DFT results

An interstitial H atom (Hᵢ) in rubidium iodide RbI₃ in Pnma, No. 62 was studied in the study of a defect in HSE06 (on r2SCAN+rVV10's structures), where its EC − ED (HSE06) equals 1.32 eV, its HSE06 defect acceptor level above the VBM equals 1.48 eV and its deepest defect transition level measured from the nearer of the VBM and CBM (HSE06) equals 1.26 eV.
Interstitial H in LiYTe2 in P3m1 was studied in the study of a defect in HSE06 (on r2SCAN+rVV10's structures), where its EC − ED (HSE06) equals 1.10 eV, its HSE06 defect acceptor level above the VBM equals 0.92 eV and its deepest defect transition level measured from the nearer of the VBM and CBM (HSE06) equals 0.92 eV.
Li on Mg's site in Mg2PoSe in I-42d was studied in DFT-HSE06, where its EC − ED (HSE06) equals 2.33 eV.